Calculated properties

Within r2SCAN, an O atom (bonded to 1 In, 1 Ga and 2 Zn; 3.10 Å from the defect) at interstitial H (charge -1; as H on metal; nearest metals Zn at 1.6 Å, Zn at 1.9 Å, Zn at 2.1 Å, Zn at 2.3 Å and Zn at 3.0 Å) in amorphous In-Ga-Zn oxide (In:Ga:Zn = 2:1:3) (remark: such values missed their lab check; a learned potential made the glass; usually not the lowest form at this charge) is found to have a nuclear quadrupole coupling constant C_Q of ¹⁷O of -1.21 MHz and an EFG asymmetry parameter η of 0.56. Within HSE06, Sb_S in sphalerite (ZnS) (with the pure elements as reservoirs) (remark: not checked against measurements) is found to have a charge-state -1 formation energy (EF at the VB maximum) of 5.31 eV.